Calculated properties

Q: What does r2SCAN molecular dynamics give for the recoil ejection of F from the surface of F/Si(111) with one F atop every surface Si atom (kick along the outward normal to the F atom, which has 1 F-Si bond to the surface and is outermost, 1.15 nm² cell at 0 K, one trajectory after a recoil of 6.78 eV)?
A: The potential energy change at 6.83 fs is 1.76 eV, the potential energy change at 15.27 fs is 3.56 eV, the potential energy change at 24.36 fs is 4.61 eV, the potential energy change at 38.66 fs is 5.49 eV and the potential energy change at 57.01 fs is 5.91 eV.

Task: estimate the r2SCAN molecular dynamics result for one impact of a neutral 14.3 eV Xe atom on clean (111) surface of platinum (incident at 45° from the normal, on a line that passes 1.37 Å from Pt at the top and 0.74 Å from Pt at the top, slab at 0 K, depths below the host's highest atom, negative above it) (remark: one trajectory, not a mean).
Answer: potential energy change at 83.8 fs 5.10 eV, potential energy change at 91.5 fs 3.97 eV, potential energy change at 147.8 fs 2.92 eV, potential energy change at 202.4 fs 3.12 eV, potential energy change at 238.6 fs 3.35 eV and potential energy change at 293 fs 2.72 eV

Q: What does r2SCAN molecular dynamics give for one impact of a neutral 25 eV Cl atom on bare W(110) (incident along the normal, on a line that passes 0.87 Å from W at the top and 0.84 Å from W 2.1 Å below the top, slab at 0 K, depths below the host's highest atom, negative above it) (remark: one trajectory, not a mean)?
A: The potential energy change at 31.5 fs is 2.31 eV, the potential energy change at 38.7 fs is 2.11 eV, the potential energy change at 45.4 fs is -0.45 eV, the potential energy change at 51.7 fs is 1.10 eV, the potential energy change at 58.2 fs is 2.95 eV and the potential energy change at 64.8 fs is 3.81 eV.